DFT results

r2SCAN meta-GGA predicts that Ga2SiO5 [P6_3/mmc, No. 194] has a magnetic moment of 0.00 μB per atom.
r2SCAN meta-GGA gives Sc4MnNi [F-43m, No. 216] a ΔEf of -0.19 eV per atom.